First-principles data

At the transition-state theory on PBEsol level, a single Ni adatom on Ru(10-10) (remark: the same calculation in r2SCAN+rVV10 missed its lab check on barriers) shows a k<sub>hop</sub> per path along the easiest direction (T = 25 °C) of 2e+06 s⁻¹, a k<sub>hop</sub> per path along the easiest direction (T = 100 °C) of 3.7e+07 s⁻¹, a k<sub>hop</sub> per path along the easiest direction (T = 250 °C) of 1.1e+09 s⁻¹ and a k<sub>hop</sub> per path along the easiest direction (T = 400 °C) of 6.8e+09 s⁻¹.

At the HSE06 level, an oxygen vacancy close to the interface between SiO<sub>2</sub> and the polar faces of 4H-SiC (model 3) (3.8 Å into the amorphous SiO2 from interface 1, the Si face, (0001), of 4H-SiC against SiO2, at a site bonded to 2 Si) (remark: one site in one model; its rebonding leaves an atom further out short of a bond) shows a net spin moment, q = +2 of 0.00 Bohr magnetons and a R<sub>min</sub>(Si-Si) across the vacancy (charge +2) of 5.30 Å.